We ran PBE on Ir6TaZn (Fm-3m) and found that its energy of formation is -0.28 eV/atom.

We ran r2SCAN+rVV10 on ClCs2LaTe2 (P-3m1) and found that its energy of formation is -1.94 eV/atom.